{"compound": "monoclinic Fe3CaN3", "space_group": "P21/m", "method": "DFT-r2SCAN", "effective mass of electrons [m0]": 4.50}
{"compound": "monoclinic Tl2Ge2S5", "space_group": "C2/c", "method": "r²SCAN+rVV10", "effective mass of electrons [m0]": 1.10}